DFT results

Formula & Case & Functional & Remark & Result \\
\hline
amorphous HfO2 with 6.7 OH per nm² & reaction O-H* + Hf(MeCp)2Me(OMe) → O-Hf(MeCp)2(OMe)* + CH4 (Hf(MeCp)2Me(OMe) = methoxo(methyl)bis(methylcyclopentadienyl)hafnium) at a full inhibitor layer of acetylacetone (enol) (bound by Hacac + OH* → C5H7O2* + H2O; 3.3 per nm²), less one molecule per cell,, 1.19 nm² cell, gas at 10 Pa & transition-state theory on r2SCAN+rVV10 & not checked against measurements; an unconfirmed saddle; one patch of a glass that a learned potential made; the separated products may be too high; with estimated vibrations & log10 of the net rate per site in s⁻¹, ignoring competing reactions (150 °C) -18.4; log10 of the net rate per site in s⁻¹, ignoring competing reactions (250 °C) -15.8; log10 of the net rate per site in s⁻¹, ignoring competing reactions (350 °C) -14.0 \\
OH adsorbed on bare TiN(100) & coverage 0.86 per nm², intact & RPBE & the same calculation in r2SCAN+rVV10 missed its lab check & adsorption energy (negative if bound) -3.61 eV \\